OH-terminated amorphous SiO2 (4.1 OH nm⁻²), reaction O-[C6H15Si]* + Ru(EtCp)2 → O-Ru(EtCp)* + [C6H15Si]EtCp (Ru(EtCp)2 = bis(ethylcyclopentadienyl)ruthenium) at a full inhibitor layer of butyl(dimethylamino)dimethylsilane (bound by SiMe2(nBu)(NMe2) + H* → SiC6H15* + C2H7N; 2.1 per nm²), at a gas pressure of 10 Pa, in a 1.45 nm² simulation cell by transition-state theory on optB88-vdW//r2SCAN+rVV10 (remark: not checked against measurements; from a constrained structure, not a true saddle; one patch of a glass that a learned potential made; the slab has a lower form; with estimated vibrations) -> log10 of the rate constant from the adsorbed state in s⁻¹ at 250 °C -29.6